DFT results

Task: estimate the r2SCAN result for pyrochlore bismuth pyrotitanate.
Answer: bulk over shear modulus 2.34, longitudinal sound speed 6.29 km/s, transverse sound speed 3.28 km/s, mean sound speed 3.67 km/s, Debye temperature 471 K and minimum lattice thermal conductivity 1.3 W/(m K)

Q: What does r2SCAN give for intermetallic Ta2NbPt3 (Pmma, #51) (remark: metallic, and in good metals electrons carry most of the heat)?
A: The bulk over shear modulus is 2.08, the longitudinal sound speed is 4.89 km/s, the transverse sound speed is 2.65 km/s, the mean sound speed is 2.96 km/s, the Debye temperature is 348 K and the minimum lattice thermal conductivity is 0.89 W/(m K).

Task: estimate the r2SCAN result for intermetallic CaAg5Al2 (Immm, #71) (remark: metallic, and in good metals electrons carry most of the heat).
Answer: bulk over shear modulus 3.28, longitudinal sound speed 3.89 km/s, transverse sound speed 1.81 km/s, mean sound speed 2.04 km/s, Debye temperature 225 K and minimum lattice thermal conductivity 0.58 W/(m K)

Task: estimate the r2SCAN result for scandium tantalum phosphide (ScTaP2) (R3m, #160) (remark: metallic, and in good metals electrons carry most of the heat).
Answer: bulk over shear modulus 1.59, longitudinal sound speed 6.22 km/s, transverse sound speed 3.63 km/s, mean sound speed 4.03 km/s, Debye temperature 466 K and minimum lattice thermal conductivity 1.1 W/(m K)